First-principles data

Q: What does DFT-PBE give for Ag on Pd(100), at 285 K and 0.5 ML/s?
A: The activation energy for step descent is 0.468 eV.

Q: What does VASP (PBE) give for Au grown on −2%-strained Pd(100) at 318 K and a deposition rate of 0.05 ML/s?
A: The activation energy for step descent is 0.488 eV, the log₁₀ of the nucleation density in islands/cm² is 12.54, the relative exposed seed area (1 ML deposited) is 3.53 % and the fraction of atoms exchanged into the seed layer is 0.0 %.

Task: estimate the VASP (PBE) result for Al/Al(100) at −2% strain, 240 K and 0.5 ML/s.
Answer: activation energy for step descent 0.279 eV, log₁₀ of the nucleation density in islands/cm² 13.04, relative exposed seed area (1 ML deposited) 3.86 % and fraction of atoms exchanged into the seed layer 0.0 %